formula & space group & theory & real permittivity ε′ at 633 nm & imaginary part of the dielectric constant at a wavelength of 633 nm \\
\hline
Sc$_6$P$_2$TeSe$_3$ & C2/m & r²SCAN & 2.4 & 4.2 \\
BiScBa & I4/mmm & r2SCAN+rVV10 & 12 & 8.6 \\
Al$_4$Ga$_3$Sr & P4/mmm & r²SCAN & -3.2 & 30 \\
Sn$_2$Au$_4$AgBa & R$\bar{3}$m & r²SCAN & -7.3 & 18 \\
SnNb$_4$B$_3$ & P6$_3$/mmc & r²SCAN & 12 & 21 \\
Ba3Au2 & R-3c & r²SCAN & -8.1 & 6.8 \\
rock-salt germanium selenide & - & r²SCAN & 20 & 69 \\
Au$_6$PdCa & P4/mmm & r²SCAN & -7.7 & 10 \\
NiHfSb & P$\bar{6}$m2 & r²SCAN & 8.6 & 15 \\
AlIn$_5$Sr & P4/mmm & r²SCAN & -21 & 17 \\
Au$_5$SrSi$_2$ & Immm & r²SCAN & -5.7 & 18 \\
Sr2Mg6Al & C2/m & r²SCAN & -15 & 15 \\
Pt$_5$IrMg$_6$ & Cmmm & r²SCAN & -12 & 17 \\
Al$_2$Cu$_3$Pt$_4$ & P$\bar{3}$m1 & r²SCAN & -9.1 & 15 \\
Mg3Rh2ZnIn3 & P-62m & r²SCAN & -9.4 & 16 \\
CoMnVTi & P4mm & r²SCAN & 18 & 38 \\
PdGa4 & P-421c & r²SCAN & -21 & 31 \\
Ca2RuZnN & P4/mmm & r²SCAN & -7.5 & 14 \\
Ga$_8$Zn & I4/mmm & r²SCAN & -44 & 15 \\
MgInSn4 & C2/m & r²SCAN & -28 & 21 \\
Ta12Sn3Sb & Pmmm & r²SCAN & 4.6 & 27 \\
Sn$_2$InCu$_2$ & C2/c & r²SCAN & -32 & 29 \\
YIn7 & Fm-3m & r²SCAN & -29 & 20 \\
Cu$_4$HfSc$_2$Si$_4$ & Immm & r²SCAN & 11 & 18 \\
Ni$_5$Ba$_2$Si$_4$ & C2/m & r²SCAN & -1.6 & 12 \\
La$_5$As$_4$Te & Immm & r2SCAN+rVV10 & 10 & 7.9 \\
VFe4Zn & F-43m & r²SCAN & 1.9 & 25 \\
Ni4Be3Si & R-3m & r²SCAN & -5.1 & 11 \\
Pd9PtGa2 & P4/mmm & r²SCAN & -12 & 19 \\
IrNi$_2$Te$_6$ & C2/m & r2SCAN+rVV10 & -5.6 & 21 \\
CuNi$_4$Y$_2$As$_3$ & P$\bar{4}$m2 & r²SCAN & -0.44 & 12 \\
LaCo2C2 & I4/mmm & r²SCAN & 2.5 & 19 \\